Calculated properties

Q: What does GGA-PBEsol give for the Al3Co2Ti (110) surface (P4/mmm) (9.9 Å film)?
A: The specific surface energy is 2.24 J/m^2.

Task: estimate the r²SCAN result for the AlZn2Pd5 (100) surface (I4/mmm) (4.0 Å film).
Answer: specific surface energy 1.49 J/m^2

Q: What does GGA-PBEsol give for the Co2Sc5 (110) surface (C2/c) (10.8 Å film)?
A: The specific surface energy is 1.49 J/m^2.

Q: What does GGA-PBEsol give for the (10-10) surface of TaNiSi (P-62m) (15.9 Å film)?
A: The specific surface energy is 3.04 J/m^2.

Q: What does r2SCAN+rVV10 give for the Al2GaScO6 (10-10) surface (P-3m1) (10.9 Å film) (remark: doubtful: it includes the strain energy of another functional's geometry)?
A: The specific surface energy is 1.57 J/m^2.

Task: estimate the PET-OMAD-S (machine-learned potential) result for the AlAg2La8 (110) surface (C2/m) (9.8 Å film).
Answer: specific surface energy 0.76 J/m^2

Task: estimate the r²SCAN result for the V2Al2O7 (001) surface (C2/c) (14.5 Å film).
Answer: specific surface energy 1.28 J/m^2

Task: estimate the SevenNet-l3i5 (machine-learned potential) result for the Pt5V4Ti (110) surface (P4/mmm) (7.6 Å film).
Answer: specific surface energy 2.08 J/m^2

Task: estimate the SevenNet-0 (machine-learned potential) result for the AgMgRbTe2 (100) surface (I-4m2) (11.2 Å film).
Answer: specific surface energy 0.27 J/m^2

Task: estimate the r2SCAN+SOC result for the Ga2InN2As (100) surface (Imm2) (5.2 Å film) (remark: doubtful: it includes the strain energy of another functional's geometry).
Answer: specific surface energy 0.91 J/m^2

Q: What does GGA-PBEsol give for the (100) surface of Rb2CaBr4 (C2/m) (12.2 Å film)?
A: The specific surface energy is 0.14 J/m^2.

Q: What does HSEsol give for the CuCoRu2 (11-20) surface (P-6m2) (6.5 Å film) (remark: doubtful: it includes the strain energy of another functional's geometry)?
A: The specific surface energy is 2.18 J/m^2.

Q: What does GGA-PBEsol give for the Cu2Ag7 (100) surface (P-1) (9.3 Å film)?
A: The specific surface energy is 1.26 J/m^2.

Q: What does HSE give for the (100) surface of LaNi2SbN (Cmcm) (3.8 Å film) (remark: doubtful: it includes the strain energy of another functional's geometry)?
A: The specific surface energy is 1.02 J/m^2.

Task: estimate the MS-PBEl result for the NbHf2TiO8 (100) surface (Cmmm) (10.1 Å film) (remark: doubtful: it includes the strain energy of another functional's geometry).
Answer: specific surface energy 0.98 J/m^2

Task: estimate the r²SCAN result for the PtTiSi2 (100) surface (Pmn2_1) (6.0 Å film) (remark: doubtful: the reference from which the result counts may be unsound).
Answer: specific surface energy 1.18 J/m^2

Q: What does GGA-PBEsol give for a (001)-oriented surface of TlCl (thallium(I) chloride) (Fm-3m) (9.5 Å film)?
A: The specific surface energy is 0.10 J/m^2.

Task: estimate the GGA-PBEsol result for the (010) surface of MgCd2STe2 (Cm) (4.4 Å film).
Answer: specific surface energy 0.27 J/m^2

Task: estimate the mBEEF result for the (010) surface of K2CdSbH (P21/m) (4.8 Å film) (remark: doubtful: it includes the strain energy of another functional's geometry).
Answer: specific surface energy 0.28 J/m^2

Task: estimate the GGA-PBEsol result for the AlRu4Nb3 (110) surface (P4/mmm) (6.5 Å film).
Answer: specific surface energy 2.40 J/m^2

Q: What does r2SCAN+rVV10 give for the Sn4Ni2Pd (110) surface (C2/m) (11.6 Å film) (remark: doubtful: it includes the strain energy of another functional's geometry)?
A: The specific surface energy is 1.34 J/m^2.

Task: estimate the MS1 result for the In2AgPSe2 (100) surface (I-4m2) (8.4 Å film) (remark: doubtful: it includes the strain energy of another functional's geometry).
Answer: specific surface energy 0.43 J/m^2

Task: estimate the PBEsol+SOC result for the CoBa2N2 (001) surface (I4/mmm) (6.3 Å film).
Answer: specific surface energy 0.46 J/m^2

Q: What does r2SCAN+rVV10 give for the TaSc6O12 (11-20) surface (R-3) (9.2 Å film) (remark: doubtful: the cells may differ in a second way, such as a distortion that only some of them made, so their differences needn't come from the stated change)?
A: The specific surface energy is 1.34 J/m^2.

Task: estimate the GGA-PBEsol result for the PdRh4Ti5 (110) surface (P4/mmm) (8.2 Å film).
Answer: specific surface energy 2.08 J/m^2

Q: What does GGA-PBEsol give for the GaZnPdCa (11-20) surface (R3m) (4.3 Å film)?
A: The specific surface energy is 1.03 J/m^2.

Task: estimate the PET-OMat-S (machine-learned potential) result for a (10-10)-oriented surface of TaAs (tantalum arsenide) (P6_3/mmc) (14.4 Å film).
Answer: specific surface energy 1.29 J/m^2

Q: What does HISS give for the Al2Fe3 (010) surface (Fdd2) (12.3 Å film) (remark: doubtful: it includes the strain energy of another functional's geometry)?
A: The specific surface energy is 1.72 J/m^2.

Q: What does MACE-MPA-0 (machine-learned potential) give for the Y4SiGeS2 (100) surface (I-4m2) (14.1 Å film)?
A: The specific surface energy is 0.79 J/m^2.

Task: estimate the GGA-PBEsol result for the GaIn5Sb6 (100) surface (C2) (20.5 Å film).
Answer: specific surface energy 0.45 J/m^2

Task: estimate the WC result for the Al3Pd2Sc3Si (10-10) surface (P-62m) (6.1 Å film) (remark: doubtful: it includes the strain energy of another functional's geometry).
Answer: specific surface energy 1.77 J/m^2

Q: What does GGA-PBEsol give for the AgAuMgSr (11-20) surface (R3m) (9.4 Å film)?
A: The specific surface energy is 0.81 J/m^2.